| crystal | space group | system | theory | remark | result |
|---|---|---|---|---|---|
| amorphous multicomponent oxide with In, Ga and Zn cations in a mole ratio of 1:3:2 | - | Zn atom (bonded to 3 O at 1.87 to 1.95 Å), melt-quench model no. 3, without defects | LAK on r2SCAN geometries | such values missed their lab check; a learned potential made the glass | zinc-67 quadrupolar coupling C_Q 46.1 MHz |
| electron-induced dipolar dissociation of gaseous MnO3Cl into Cl⁻ and rearranged MnO3⁺ | - | - | CCSD(T)//ωB97X-D3(BJ) | not checked against measurements; some of this molecule's thresholds have a large triples correction | thermodynamic threshold energy at 0 K 11.01 eV |
| V_N near the Si4O5N2/Si(001) interface | - | 0.4 Å from interface 1 in a-Si4O5N2, coordinated by 3 Si | DFT-HSE06 | one site in one model; the defect moves or rebonds away from this site; this method missed its lab check; includes rebonding | vertical charge transition level above the Si VBM (charge 0 → +1) 0.32 eV; structural relaxation energy after vertical charging, q = 0 to q = +1 0.71 eV; mass-weighted distortion ΔQ (+1/0) 9.8 amu^½ Å |
| oxygen vacancy with 2 incorporated hydrogen atoms near the interface of amorphous Al2O3 on amorphous InGaZn4O7 | - | 1.9 Å from interface 1 on the amorphous Al2O3 side | DFT-HSE06 | one site in one model; not checked against measurements | energy required to remove 2 H as free atoms, with the charge staying at 0 5.64 eV |
| beta-silicon nitride | - | Mn in an interstitial position (Mn_i) | DFT-HSE06 | a lower state may be missing; this method missed its lab check on levels | emission FWHM at 300 K for electron capture in charge state +2 0.55 eV |
| initially clean Ir(111) after adsorption of 23.6 F atoms per nm² | - | reaction F(g) → F(surface), cell area 0.76 nm² | rev-vdW-DF2//r2SCAN+rVV10 | r2SCAN+rVV10 missed its lab check; a rebuilt layer, which a real surface needn't reach | average reaction energy from zero to this coverage -3.27 eV |
| monoclinic hafnia | - | O interstitial paired with an O interstitial (O_i–O_i), most favourable atomic arrangement for each defect charge | DFT-r2SCAN | not checked against measurements | relaxation volume of the defect with charge +1, electron chemical potential at the VBM 9.3 Å^3; relaxation volume in charge state +1 with the Fermi level at the conduction band minimum 10.1 Å^3 |
| rhombohedral (R3m) InGaZnO4 in which 6.25% of the In is replaced by Zr ([Zr] = 7.7×10²⁰ cm⁻³) | - | non-SOC calculation, crystal with distinct Ga and Zn layers, ordered array of charge-neutral dopants, undoped lattice constants from r2SCAN | LAK on r2SCAN geometries | the same calculation in HSE06 missed its lab check | calculated dopant-induced band-gap change ΔE_g between host-derived band edges 0.044 eV |
| cubic nickel diphosphide | - | - | RPBE//rev-vdW-DF2 | not checked against measurements | ΔH_f(298 K) from Ni(s) and P(s, black), harmonic approximation -0.369 eV per atom |
| glassy InGaZnO4 | - | O atom (bonded to 2 Ga and 1 Zn; 3.91 Å from the defect) at an O vacancy (charge +2; the missing O was bonded to 1 Ga and 3 Zn; nearest metals Zn at 2.1 Å, Zn at 2.6 Å, Zn at 2.7 Å, Ga at 2.9 Å and In at 3.5 Å) | DFT-r2SCAN | not checked against measurements; a learned potential made the glass; without the cell's charged background, about 0.2 eV higher per unit of positive charge; with the core hole its sign may differ | initial-state O 1s core-level shift (CLS) from the mean O binding energy in the defect-free film 0.28 eV; ΔE_B(O 1s, initial state) with respect to the same site in the defect-free cell 0.17 eV |
| a regular O atom near the interface of amorphous SiO2 on amorphous InGaZnO4 (model 2) | - | 6.4 Å into the amorphous InGaZnO4 from interface 2, total charge +1, reaction: O-H → H on another O, sought towards the channel's middle | r2SCAN + transition-state theory with a kT/h prefactor | one path at one site in one model; may include a change elsewhere in the stack; the products have a lower arrangement; not checked against measurements | log10(k_rev/s⁻¹) with zero-point energy correction at 125 °C 8.1; log10(k_rev/s⁻¹) with zero-point energy correction at 400 °C 10.3 |
| the reaction NiCp(NO)(g) + 4 SiH3Cl(g) → NiSi2(s) + 1/3 CpH(g) + 2 SiCl2(g) + 2/3 C2H2(g) + HCN(g) + CO(g) + 19/3 H2(g) | - | - | r2SCAN+rVV10//rev-vdW-DF2 | this method missed its lab check, putting depositions too far uphill | electronic energy of reaction 3.69 eV; ΔG_rxn (200 °C, each gas at 1 bar) -0.79 eV; ΔG_rxn (300 °C, each gas at 1 bar) -1.61 eV; ΔG_rxn (400 °C, each gas at 1 bar) -2.44 eV |
| an adlayer of CH3CH(CH2)CH3 on Al-terminated RuAl(100) | - | 1.07 nm² cell | optB88-vdW//rev-vdW-DF2 | not checked against measurements; a forced packing, past saturation | mean energy of formation per adsorbate from CH4(g) and H2(g) at 6.5 per nm² 2.89 eV; mean energy of formation per adsorbate from CH4(g) and H2(g) at 8.4 per nm² 4.97 eV |
| A15 Mo3Al | Pm-3n | geometry optimized at the r²SCAN level | DFT-PBEsol | - | ρλ at constant λ 14.6 ×10⁻¹⁶ Ω m² |
| clean (100) surface of tungsten | - | one impact of a neutral 8 eV He atom, 0° off-normal, 0 K slab, initial line of flight 0.42 Å from W in the top layer and 1.76 Å from W at z = 1.5 Å, depth z positive into the slab from the outermost host atom | r2SCAN molecular dynamics | one trajectory, not a mean | potential energy gained by the system at time 20.2 fs 0.65 eV; potential energy gained by the system at time 23.7 fs 0.31 eV; potential energy gained by the system at time 27.1 fs 0.14 eV; potential energy gained by the system at time 30.6 fs 0.10 eV; potential energy gained by the system at time 34 fs 0.12 eV; potential energy gained by the system at time 79.2 fs 0.39 eV |
| WSi2(110)/wz-AlN(0001)/WSi2(110) stack in short circuit | - | 8 cation planes thick, tetragonal WSi2 strained to fit the film, abrupt single-domain model | r2SCAN+rVV10 | not checked against measurements | bulk ⟨Δz⟩ (mean out-of-plane polar cation–anion offset) 0.59 Å |